Simulation summary

Calculations on WO2F2 in Cmcm with rev-vdW-DF2 yield a cell length a of 5.472 Å, a lattice parameter b of 5.496 Å, a c lattice constant of 8.618 Å, a ρ of 6.506 g/cc, an average nearest-neighbor distance of 1.822 Å and an average interlayer spacing of 4.309 Å.
With DFT (PBEsol), we obtain for Sb at the Mg position (SbMg) in MgCdSnSiO6 in R3 (1 in 4) a cell length a of 5.184 Å, a c lattice constant of 14.41 Å, a mean distance between the dopant and its 6 nearest neighbours of 2.298 Å and a change in average atomic volume of 5.202 %.
Calculations on Cr at the Cd position (CrCd) in rock-salt CdO (6.25% Cr) with DFT (PBEsol) yield a cell length a of 4.670 Å, a mean distance between the dopant and its 6 nearest neighbours of 2.053 Å and a change in average atomic volume of -1.075 %.
Calculations on Sb at the Ge position (SbGe) (site 1 of 2) in HfTiGe2O8 in I-4m2 (1 in 4) with DFT (PBE) yield a cell length a of 6.553 Å, a c lattice constant of 6.665 Å, a mean distance between the dopant and its 4 nearest neighbours of 2.004 Å and a change in average atomic volume of 5.624 %.
With DFT (PBEsol), we obtain for ScTaPd6 in P4/mmm a cell length a of 3.919 Å and a c lattice constant of 7.869 Å.
With DFT (PBE), we obtain for a nanosheet of Al2TeSe a cell length a of 3.952 Å and a vertical distance between the top and bottom atoms of 5.020 Å.
Calculations on Li substituting for Hg in CdHgS2 in R3m (1 in 7) with DFT (PBE) yield a cell length a of 4.179 Å, a c lattice constant of 20.54 Å, a mean distance between the dopant and its 4 nearest neighbours of 2.456 Å and a change in average atomic volume of -2.067 %.
With DFT (PBE), we obtain for B at the Si position (BSi) (3-fold site) in Si2CGe in R3m (1 in 14) a cell length a of 3.347 Å, a c lattice constant of 18.22 Å, a mean distance between the dopant and its 3 nearest neighbours of 1.808 Å and a change in average atomic volume of -3.566 %.
With DFT (PBE), we obtain for K2NaCl3 in P-3m1 a cell length a of 4.321 Å and a c lattice constant of 10.69 Å.
Calculations on TiNbRu2 in Fm-3m with DFT (PBE) yield a cell length a of 6.255 Å, a ρ of 9.306 g/cc, an average nearest-neighbor distance of 2.709 Å and a minimum interatomic distance of 2.709 Å.
Calculations on Cs2SnI6 in Fm-3m with DFT (PBEsol) yield a cell length a of 11.55 Å, a ρ of 4.941 g/cc, an average nearest-neighbor distance of 3.141 Å and a minimum interatomic distance of 2.871 Å. In experiments on it, a = 11.628 Å (cubic, powder, 298 K, XRD Rietveld refinement).
With DFT (PBEsol), we obtain for In at the Ga position (InGa) (site 1 of 3) in Ga3YN4 in P3m1 (1 in 12) a cell length a of 3.334 Å, a c lattice constant of 10.90 Å, a mean distance between the dopant and its 4 nearest neighbours of 2.146 Å and a change in average atomic volume of 2.039 %.
With r2SCAN meta-GGA, we obtain for As at the Ge position (AsGe) in 2H-SiGe (5.56% As) a cell length a of 3.914 Å, a c lattice constant of 6.416 Å, a mean distance between the dopant and its 4 nearest neighbours of 2.437 Å and a change in average atomic volume of -0.006 %.
With PBE+D3(BJ), we obtain for NbSSe in R3m a cell length a of 3.359 Å, a c lattice constant of 18.12 Å, a ρ of 5.737 g/cc, an average nearest-neighbor distance of 2.506 Å and an average interlayer spacing of 6.040 Å.
Calculations on HfSSe in P21/m with r2SCAN+D3(BJ) yield a cell length a of 6.086 Å, a lattice parameter b of 3.684 Å, a c lattice constant of 6.370 Å, a ρ of 6.732 g/cc, an average nearest-neighbor distance of 2.571 Å and a β (conventional cell) of 90.75 degrees.
Calculations on Ge at the Si position (GeSi) (site 1 of 3) in HfTi3Si8 in C222 (1 in 16) with DFT (PBEsol) yield a cell length a of 8.311 Å, a lattice parameter b of 8.629 Å, a c lattice constant of 4.844 Å, a mean distance between the dopant and its 10 nearest neighbours of 2.705 Å and a change in average atomic volume of 0.725 %.
Calculations on O at the N position (ON) (site 2 of 4) in In2Ga2N2AsP in Pm (1 in 6) with DFT (PBE) yield a cell length a of 6.158 Å, a lattice parameter b of 11.41 Å, a c lattice constant of 6.573 Å, a mean dopant–nearest-neighbour distance of 1.989 Å and a change in average atomic volume of 1.323 %.
With rev-vdW-DF2, we obtain for BP in P-6m2 a cell length a of 3.213 Å, a c lattice constant of 7.112 Å, a ρ of 2.183 g/cc, an average nearest-neighbor distance of 1.855 Å and an average interlayer spacing of 3.556 Å. As measured, BP (cubic, F-43m) has a density of 2.97 g/cm³.
With r2SCAN meta-GGA, we obtain for Ga at the Sn position (GaSn) (site 4 of 7) in Sn9Si7 in Cm (11.1% Ga) a cell length a of 8.502 Å, a lattice parameter b of 8.513 Å, a c lattice constant of 12.05 Å, a mean distance between the dopant and its 4 nearest neighbours of 2.480 Å and a change in average atomic volume of -2.808 %.
Calculations on a (10-10) film of Ta2NbN3 (about 9 Å thick (on the ordered crystal's own axes)) with DFT (PBEsol) yield a cell length a of 2.895 Å, a lattice parameter b of 5.184 Å, an average nearest-neighbor distance of 2.031 Å and a vertical distance between the top and bottom atoms of 8.060 Å.
With DFT (PBE), we obtain for InGaAl2O6 in Cm a cell length a of 12.49 Å, a lattice parameter b of 3.095 Å, a c lattice constant of 5.948 Å, a ρ of 4.964 g/cc, an average nearest-neighbor distance of 1.866 Å and a β (conventional cell) of 103.2 degrees.
Calculations on Ga2Al4As2PSb3 in Pm with DFT (PBEsol) yield a cell length a of 7.188 Å, a lattice parameter b of 4.150 Å and a c lattice constant of 10.18 Å.
Calculations on Sb at the S position (SbS) in CsCNS in Pnma (12.5% Sb) with r2SCAN meta-GGA yield a cell length a of 8.103 Å, a lattice parameter b of 6.371 Å, a c lattice constant of 8.531 Å, a mean dopant–nearest-neighbour distance of 2.077 Å and a change in average atomic volume of 3.078 %.
Calculations on TiNiSi2 in Pmmn with DFT (PBEsol) yield a cell length a of 3.847 Å, a lattice parameter b of 5.597 Å, a c lattice constant of 4.852 Å, a ρ of 5.173 g/cc, an average nearest-neighbor distance of 2.373 Å and a minimum interatomic distance of 2.297 Å.